O diffusion along the Σ13 (431)[-111] symmetric tilt grain boundary in fcc Cu by DFT-r2SCAN (remark: this method missed its lab check) → segregation energy from its most stable site in bulk Cu (negative if bound) -1.21 eV